Calculated properties

- Ag6SiF12 (space group R-3, No. 148): r2SCAN PDOS(E_F) of silver 4d orbitals per eV per atom of Ag 0.86, PDOS(E_F) of silicon 3p orbitals per eV per atom of Si 0.005, PDOS(E_F) of fluorine 2p orbitals per eV per atom of F 0.18
- Cu3Ir3S8 (space group R-3m, No. 166): r2SCAN reflectance at 450 nm 33 %, reflectance at 550 nm 32 %, reflectance at 633 nm 31 %, reflectance at 650 nm 30 %
- C16H16O7 (space group Fdd2): r²SCAN+rVV10 energy offset between the first and second valence bands 0.00 eV
- La2Y3S4 (space group C2/m, No. 12): r2SCAN volume per atom 24.7 Å³ per atom
- NaAg2SbS4 (space group I-42m, No. 121): r²SCAN+rVV10 electron DOS mass m_de 0.24 m0, effective density of states in the conduction band at 300 K 3e+18 cm⁻³, energy difference between the first and second conduction bands 1.88 eV, effective mass of holes 0.98 m0, hole density-of-states effective mass 1.6 m0, N_V (300 K) 5e+19 cm⁻³
- La4P3 (space group I-43d, No. 220): r²SCAN+rVV10 mean Bader charge on lanthanum atoms 1.37 e, mean Bader charge on phosphorus atoms -1.83 e
- BaGaBi (space group P63mc): r²SCAN+rVV10 mean Bader charge on barium atoms 1.22 e, mean Bader charge on gallium atoms -0.30 e, mean Bader charge on bismuth atoms -0.92 e
- Pt4Ag (space group Immm): r2SCAN worst-axis resistivity scaling figure of merit ρ_0 × λ 16.8 ×10⁻¹⁶ Ω m², transport spin polarisation 11 %
- ScAl (space group P4/mmm, No. 123): r2SCAN mean Sc spin magnetic moment including the spin polarization it induces 0.35 Bohr magnetons
- TlAgTe2 (space group P4/nmm, No. 129): r²SCAN+rVV10 ΔE_f -0.19 eV/atom [measured: TlAgTe2 (phase not stated): formation enthalpy = -71.5 kJ/mol (298 K, EMF)]
- Hf4Zr3N8 (space group C2/m, No. 12): r2SCAN B_0 243 GPa
- Zn3(AsO4)2·8H2O (space group C2/m, No. 12): r²SCAN+rVV10 mean Bader charge on zinc atoms 1.42 e, mean Bader charge on hydrogen atoms 0.64 e, mean Bader charge on arsenic atoms 2.80 e, mean Bader charge on oxygen atoms -1.25 e
- C34H42Cl2N2 (space group P-1, No. 2): r²SCAN+rVV10 elastic tensor component C45 0.4 GPa, elastic tensor component C46 1.1 GPa, elastic tensor component C56 0.1 GPa
- Ca2MgPt2 (space group C2/c, No. 15): r2SCAN real part of the relative permittivity at 633 nm -3.1, imaginary relative permittivity (2nk) at 633 nm 15
- ScMg12 (space group I4/mmm, No. 139): r2SCAN volume per atom 23.1 Å³ per atom
- Hf3CoNi2 (space group P4/mmm): r2SCAN real part of the relative permittivity at 633 nm 2.3, imaginary relative permittivity (2nk) at 633 nm 13